First-principles data

With DFT (r2SCAN), we obtain for Al2CaO4 (Cmcm) a modulus of rigidity (G) of 122 GPa and a Young's modulus E of 304 GPa.
Calculations on ZrIn3 (I4/mmm) with r²SCAN+rVV10 yield a modulus of rigidity (G) of 57 GPa and a Young's modulus E of 142 GPa.
Calculations on Be2AuTi2 (P4/mbm) with DFT (PBEsol) yield a modulus of rigidity (G) of 107 GPa and a Young's modulus E of 259 GPa.
With r²SCAN+rVV10, we obtain for Pb27Ti2MoO33 (P1) a modulus of rigidity (G) of 21 GPa and a Young's modulus E of 54 GPa.